DFT results

r2SCAN+rVV10 predicts that a vacuum-separated Hf0.5Zr0.5O2 (010) slab containing 3 cation layers and constructed from the monoclinic structure (space group P21/c) (Hf and Zr in alternate planes, bare) (remark: not checked against measurements; it may have no barrier to the lower form; only metastable) has a mean bond length in cation layer 1 (counted from the face with the higher vacuum level) of 2.044 Å, a mean bond length in cation layer 2 (counted from the face with the higher vacuum level) of 2.104 Å and a mean bond length in cation layer 3 (counted from the face with the higher vacuum level) of 2.049 Å.
r2SCAN-D4//ωB97X-D3(BJ) predicts that vapor-phase SiH2 insertion into a bond of SiBr4 producing SiH2BrSiBr3 (remark: the same calculation in ωB97M-V missed its lab check on activation energies) has an activation enthalpy at 298 K (from separated reactants, singlet path) of -33.0 kJ/mol.
rev-vdW-DF2 predicts that scission of surface-bound CCCHCCC into surface-bound CHCCC and C2 on Mo(321) (remark: this method missed its lab check) has an activation barrier from the adsorbed reactant of 0.66 eV.
B2GP-PLYP-D3(BJ)//ωB97X-D3(BJ) gives the gas-phase dissociative ionization e⁻ + Al(OMe)3 → Al(OMe)2 + OCH3⁺ (rearranged) + 2 e⁻ (remark: not checked against measurements) a thermochemical threshold energy at 0 K of 12.07 eV.
ωB97X-D3(BJ) predicts that gaseous AsH2Br⁺ (doublet, cation of: bromoarsine) has a As-H distance (center to ligand) of 1.502 Å, a As-Br distance of 2.204 Å, a smallest Br-As-H angle of 108 degrees, a largest Br-As-H angle of 109 degrees and a H-As-H angle of 110 degrees.
RPBE on r2SCAN geometries predicts that Ni in solid solution in Ti5Si3 (pentatitanium trisilicide) (P63/mcm) (rich limits set by the pure elements or spontaneous vacancies, ignoring other compounds) (remark: the same calculation in r2SCAN missed its lab check; a lower electronic state may exist; this route is in doubt) has an equilibrium activation energy of diffusion by Ti vacancies, from its most stable site (Ti-rich) of 6.26 eV and an equilibrium activation energy of diffusion by Ti vacancies, from its most stable site (Si-rich) of 3.75 eV.
r2SCAN-D4//ωB97X-D3(BJ) predicts that the gas-phase ion-pair formation e⁻ + MgH(tBu) → MgH⁻ + tBu⁺ + e⁻ (remark: not checked against measurements) has a thermochemical threshold energy at 0 K of 7.74 eV.
r2SCAN with HSE06 band edges predicts that Bi on Si's site in 4H-SiC (P63mc) (on the 2b site with 4 C neighbours at a mean 1.89 Å, with the pure elements as reservoirs) (remark: a lower state may be missing; not converged with the cell's size; not checked against measurements) has a formation energy with Fermi level in mid gap of 5.54 eV and a most stable charge with Fermi level in mid gap of 1 e.